DFT results

When cubic BN (F-43m) doped with Si on 3.12% of the B sites (2.7×10²¹ cm⁻³) (periodic array of neutral dopants, at the undoped r2SCAN lattice, site symmetry -43m) is calculated with r2SCAN meta-GGA (remark: not checked against measurements), the mean nearest-neighbour distance of silicon is 1.682 Å, the off-centre displacement of silicon is 0.00 Å and the avg. NN bond length of the replaced host atom (undoped) is 1.563 Å.
When heavily silicon-doped InAlP2 (P-4m2) with 12.5% aluminum-site substitution (1.4×10²¹ cm⁻³) (ordered alloy, periodic array of neutral dopants, at the undoped r2SCAN lattice, site symmetry -42m) is calculated with r2SCAN meta-GGA (remark: not checked against measurements), the mean nearest-neighbour distance of silicon is 2.306 Å, the off-centre displacement of silicon is 0.00 Å and the avg. NN bond length of the replaced host atom (undoped) is 2.389 Å.
When Si-doped InAlP2 (P-4m2, 3.12% of Al sites substituted, 3.4×10²⁰ cm⁻³) (ordered alloy, periodic array of neutral dopants, at the undoped r2SCAN lattice, site symmetry -42m) is calculated with r2SCAN meta-GGA (remark: not checked against measurements), the mean nearest-neighbour distance of silicon is 2.305 Å, the off-centre displacement of silicon is 0.00 Å and the avg. NN bond length of the replaced host atom (undoped) is 2.389 Å.